Simulation summary

We ran GGA-PBEsol on cubic Cr1 Ir7 (Fm$\bar{3}$m) (under biaxial strain of +3% in the (111) plane) and found that its computed band gap is 0.00 eV.

We ran DFT-LDA on C42F28 (P-1) and found that its computed band gap is 1.35 eV.